First-principles data

regular Si-O bond near the interface of HfO2/nitrided SiO2 on Si(001), 1.4 Å into the amorphous SiO2 from interface 2, the first interface of SiO2 with HfO2, total charge 0, reaction: Si-O + H2 → Si-H + H-O | r2SCAN + harmonic transition-state theory (remark: one path at one site in one model; an end point may not be fully relaxed; only H's modes are counted, with one too many at the saddle; no tunnelling; not checked against measurements) | kH/kD for the reverse reaction at 125 °C: 2.1 | kH/kD for the reverse reaction at 400 °C: 1.5
regular O atom near the interface of SiO2 on 4H-SiC(1-100), 2.0 Å into the amorphous SiO2 from interface 1, total charge +1, reaction: among the atoms of H in a bond of the channel, a step that breaks C-H and forms O-H | r2SCAN + harmonic transition-state theory (remark: one path at one site in one model; a more direct path may be much lower; the products have a lower arrangement; only H's modes are counted; no tunnelling; not checked against measurements) | kH/kD for the reverse reaction at 125 °C: 2.8 | kH/kD for the reverse reaction at 400 °C: 1.9
SiO₂/Si(001), Si dangling bond (backed by three Si, a centre of the Pb family) near the interface, 0.9 Å into the Si from interface 1, total charge 0, reaction: Si-F + H2O → Si-OH + HF | r2SCAN + harmonic transition-state theory (remark: one path at one site in one model; the products have a lower arrangement; only H's modes are counted, with one too many at the saddle; no tunnelling; not checked against measurements) | kH/kD for the reverse reaction at 125 °C: 1.9 | kH/kD for the reverse reaction at 400 °C: 1.5
missing O atom near the interface of amorphous ZrO₂ with amorphous Al₂O₃, 0.6 Å into the amorphous ZrO2 from interface 1, total charge 0, reaction: the O vacancy + H2 → 2 H on its cations | r2SCAN + harmonic transition-state theory (remark: one path at one site in one model; the H2 is bound to the site; an end point may not be fully relaxed; more than one step, with one saddle converged; only H's modes are counted, with one too many at the saddle; no tunnelling; not checked against measurements) | kH/kD for the reverse reaction at 125 °C: 0.9 | kH/kD for the reverse reaction at 400 °C: 0.9
nitrogen vacancy near the HfO₂/GaN(0001) interface, 1.5 Å into the GaN from interface 1, the Ga face, (0001), of GaN against HfO2, total charge +2, reaction: H in the N vacancy → the vacancy + H on a nearby anion | r2SCAN + harmonic transition-state theory (remark: one path at one site in one model; an end point may not be fully relaxed; the products have a lower arrangement; only H's modes are counted; no tunnelling; not checked against measurements) | kH/kD for the reverse reaction at 125 °C: 4.4 | kH/kD for the reverse reaction at 400 °C: 2.5